InAlP2 in P-4m2, Sn substituting for Al, 1 in 8 by PW91 (remark: doubtful: it includes the strain energy of another functional's geometry) → substitution energy 2.2 eV